Computed values

* cubic PrNi4Cd (F-43m), (100) slab, outermost layer half a layer of Pr, subsurface 2 Ni: r2SCAN meta-GGA surface energy per unit area 1.60 J m⁻²
* kesterite Ag2ZnSnS4, antimony replacing tin (SbSn): r2SCAN with HSE06 band edges trap level Et − Ev (1+/0) 1.02 eV, trap depth Ec − Et (1+/0) 0.61 eV, trap level Et − Ev (0/1-) 1.46 eV, trap depth Ec − Et (0/1-) 0.17 eV
* Sr2SnS4 (Ama2), Sn on Sr's site, site 4b at 0.25 0.19 0.46: r2SCAN+rVV10 with HSE06 band edges (remark: further charges may be stable) PL band width W(300 K) for electron capture by the +1 state 0.46 eV
* hexagonal SmCuSn (P6_3mc), (10-10) slab, outermost layer half a layer of Sm, subsurface CuSn: r2SCAN meta-GGA perpendicular relaxation of the outermost samarium atoms away from the slab's central plane -0.33 angstrom
* orthorhombic La2CuGe6 (Amm2), (113) slab, outermost layer CuGe3, subsurface 2 La and, on the other side, outermost layer 3 Ge, subsurface 2 La: r2SCAN meta-GGA mean surface energy γ 0.77 J m⁻², isotropic part of the mean tensile surface stress 0.4 N/m
* YFe2O4 (C2/m): r2SCAN+U magnetic moment 0.00 μB per atom
* monoclinic TiAs2O7 (C2/c), aluminum replacing titanium (AlTi): r2SCAN with HSE06 band edges (remark: further charges may be stable) PL band width W(300 K) for electron capture by the 0 state 0.74 eV
* orthorhombic Ca2LaRh (Cmcm), (010) slab, outermost layer La, subsurface 2 Ca: r2SCAN meta-GGA cleavage energy 60.3 meV Å⁻², directionally averaged tensile surface stress 0.0 N/m
* CaWO4 (I41/a), Gd on Ca's site: r2SCAN with HSE06 band edges (remark: further charges may be stable) luminescence band width at room temperature for capture of a hole by the defect with charge 0 0.70 eV
* orthorhombic KBaPO4 (Pnma), (001) slab, outermost layer Ba, subsurface 2 O: r2SCAN meta-GGA perpendicular relaxation of the outermost barium atoms away from the slab's central plane -0.20 angstrom
* tetragonal GaTi8N4 (I4/m), (110) slab, outermost layer Ga, subsurface Ti: r2SCAN meta-GGA vacuum work function 3.99 eV
* hexagonal CeZnTl (P6_3/mmc), (10-10) slab, outermost layer ZnTl, subsurface 2 Ce: r2SCAN meta-GGA magnetic moment within the atomic spheres of the uppermost Ce atoms 1.27 μB
* fct FePt, isolated Sr solute atom: r2SCAN meta-GGA (remark: it replaces Fe) enthalpy of dissolution per solute atom at saturation 3.58 eV, volume change 16.6 Å³ per solute atom
* monoclinic ZrO2 (P2_1/c), silicon–oxygen complex (Si_Zr–O_i): r2SCAN meta-GGA trap level Et − Ev (1+/0) 0.63 eV, trap level Et − Ev (0/2-) 1.53 eV
* orthorhombic Hf2N2S (Immm), interstitial hydrogen atom (H_i): HSE06 hybrid DFT trap level Et − Ev (1+/1-) 2.13 eV, trap depth Ec − Et (1+/1-) 1.07 eV
* tetragonal Ta5Si3, (101) slab, outermost layer Si, subsurface Ta and, on the other side, outermost layer Ta, subsurface Si: r2SCAN meta-GGA mean surface energy γ 2.78 J m⁻², isotropic part of the mean tensile surface stress 2.7 N/m